First-principles data

| Crystal | Symmetry | Functional | Remark | ΔH_mix relative to HfNbTi₂O₈ (P422) and HfNbGe₂O₈ (P422) [meV atom⁻¹] |
|---|---|---|---|---|
| GeHfNbO₈Ti | P222 | PBEsol | doubtful: the cell and its end members may not have kept one structure | -33.39 |